With rev-vdW-DF2, we obtain for the band of the Hf-O stretch of OH bonded to Hf (mixed with the bend of OH bonded to Hf; the higher in wavenumber of 2 such; one mode per cell) at the reacting site before the step Hf-O-H* + HfCl4 → Hf-O-HfCl3* + HCl (earlier: HfCl4 binds at O-H and loses Cl as HCl, then H2O replaces the grafted group's Cl with OH, releasing HCl (three times)) on α-cristobalite SiO2(101) with 4.9 single silanols per nm² (1.6 nm² cell) (remark: such values missed their lab check in r2SCAN+rVV10; less sure, as it couples to atoms that were held) a harmonic frequency ω of 609 cm⁻¹.